compound  system  functional  remark  orders of magnitude in uptake-rate ratio, TiSi$_{2}$(001) over SiO$_{2}$, at 150 °C  orders of magnitude in uptake-rate ratio, TiSi$_{2}$(001) over SiO$_{2}$, at 250 °C  orders of magnitude in uptake-rate ratio, TiSi$_{2}$(001) over SiO$_{2}$, at 350 °C
clean C54 TiSi$_{2}$(001) versus amorphous SiO$_{2}$ with 4.1 OH groups per nm²  initial uptake of HfCl4 after the inhibitor 3-hexyne (100 Pa; a layer with a one-molecule gap in each cell wherever it stays), precursor pressure of 10 Pa  transition-state theory on r²SCAN+rVV10 (no better than guessing on published processes)  this method missed its lab check on sticking probabilities; first steps on ideal surfaces, not a film's selectivity; one patch of a glass that a learned potential made; the slab has a lower form; this approach missed its lab check on selectivity; uptake on TiSi2(001) may be too high  0.0  0.0  0.0